Computed values

crystal; symmetry; functional; frequency of the lowest Γ-point optical mode (negative values denote imaginary frequencies) [1/cm]
monoclinic Ag2HgSnSTe3; Cc; N12; 23.25
orthorhombic TiNiSi3; Cmmm; PET-OMat-S (machine-learned potential); 39.90
ZnGaF5; Immm; PET-MAD-S 1.6+D3(BJ) (machine-learned potential); -36.05
TiFe2Si3; Cmmm; PET-OMat-S (machine-learned potential); 121.4
rhombohedral ZrNb2WC4; R3m; PET-OMAD-S (machine-learned potential); 83.59
tetragonal LaRuVSi2; I-4m2; PET-OMat-S (machine-learned potential); 81.19
trigonal ScAl3S4F4; P3m1; SevenNet-0+D3(BJ) (machine-learned potential); 72.64
trigonal Ni5Bi3In4; P3m1; PET-OMat-S (machine-learned potential); 25.46